Calculated properties

compound & symmetry & system & method & remark & result \\
\hline
La8AgGa2 & C2/m & (100) surface, 18.1 Å film & vdW-DF2 & - & N(E) within ~0.2 eV of E$_F$ 1.315 states/eV per atom \\
Co2NiAl & I-4m2 & - & HSE06 hybrid DFT & - & theoretical band gap E$_g$ 0.00 eV \\
TaNbO5 & C2 & - & HSE06 hybrid DFT & - & theoretical widest gap in the density of states around E$_F$ 4.336 eV; theoretical gap between the highest occupied and lowest unoccupied levels 4.336 eV \\
orthorhombic In$_3$RhMg$_2$ & Pmma & neutral H at an interstitial site, 24-atom supercell, referenced to the pure elements & GGA-PBEsol & - & formation enthalpy 0.94 eV \\
hexagonal RhSr$_3$N$_3$ (0001) & P6$_3$/m & 10.5 Å thick & r²SCAN+SOC & - & theoretical band gap E$_g$ 0.00 eV \\
Ta6Nb2CN3 & P2/m & W substituting for Nb, 1 in 4 & r2SCAN meta-GGA & - & N(E) within ~0.4 eV of E$_F$ 0.401 states/eV per atom \\
Sr2ScRuO6 & R-3 & neutral Li interstitial, 30-atom cell & r2SCAN meta-GGA & not the ground state & total spin magnetic moment of the cell 8 μB; largest single-site spin moment (m$_{max}$) 1.624 μB \\
hexagonal IrLaSb (10$\bar{1}$0) & P$\bar{6}$2m & 6.5 Å thick & GGA-PBEsol & - & E$_{vac}$ − E$_F$ 2.61 eV \\
tetragonal BiHfMg & P4/nmm & - & DFT-LDA & doubtful: it includes the strain energy of another functional's geometry & ΔE$_f$ -0.29 eV/atom \\
tetragonal GaPtMg$_2$Sr (100) & I4mm & 4.4 Å thick & r²SCAN+SOC & doubtful & N(E) within ~0.2 eV of E$_F$ 0.487 states/eV per atom \\
hexagonal WSc$_6$Sb$_2$ & P$\bar{6}$2m & - & GGA-PBEsol & without LO-TO splitting & top zone-centre optical mode 283 cm-1 \\
MgAl2Se4 & I-42m & P substituting for Se, 1 in 20 & HSE06 hybrid DFT & - & theoretical gap between the highest occupied and lowest unoccupied levels 1.760 eV; total spin magnetic moment of the cell 1 μB; largest single-site spin moment (m$_{max}$) 0.466 μB \\
trigonal Hf$_5$S$_2$Se$_6$Te$_2$ & P3m1 & substitutional P impurity at the Te site (site 1 of 2), 1/6 substitution & MS-PBEl & - & N(E) within ~0.4 eV of E$_F$ 0.143 states/eV per atom \\
orthorhombic MoTa$_2$Ti (010) & Immm & 9.2 Å thick & HISS+SOC & - & theoretical band gap E$_g$ 0.00 eV \\
tetragonal PtS (platinum(II) sulfide) & P4$_2$/m & substitutional W impurity at the Pt site (site 3 of 3), 1/16 substitution & GGA-PBEsol & doubtful: the moment doesn't fit the electron count, so bands are partly filled on this k-mesh & total spin magnetic moment of the cell 3.628 μB; largest single-site spin moment (m$_{max}$) 1.693 μB \\
monoclinic BiSe$_2$ (bismuth diselenide) & C2/m & sheet, 3 layers thick & TASK & - & theoretical band gap E$_g$ 1.65 eV \\